Simulation summary

Ca and Si co-doped wurtzite AlN (25% and 25% of cation sites, respectively) (fully relaxed Al24Ca12Si12N48 supercell, one special quasi-random structure) was studied in r2SCAN+rVV10, where its average Born dynamical charge of N transverse to the c axis equals -2.64 e and its Z*33(N), mean, with axis 3 along c equals -2.70 e.

wurtzite AlN with Zn on 16.7% of the cation sites and Si on 16.7% of the cation sites ((0001) film at -1% biaxial strain, one quasi-random Al32Zn8Si8N48 cell) was studied in r2SCAN+rVV10, where its average Born dynamical charge of N transverse to the c axis equals -2.54 e and its Z*33(N), mean, with axis 3 along c equals -2.67 e.

Within r2SCAN+rVV10, wurtzite Al0.75Sc0.25N with La on 8.33% of the cation sites ((0001) film at -1% biaxial strain, one quasi-random Al32Sc12La4N48 cell) is found to have an average Born dynamical charge of N transverse to the c axis of -2.85 e and a Z*33(N), mean, with axis 3 along c of -2.97 e.

wurtzite AlN with Zn on 8.33% of the cation sites and Ti on 8.33% of the cation sites ((0001) film at 0% biaxial strain, one quasi-random Al40Zn4Ti4N48 cell) was studied in r2SCAN+rVV10, where its average Born dynamical charge of N transverse to the c axis equals -2.59 e and its Z*33(N), mean, with axis 3 along c equals -2.80 e.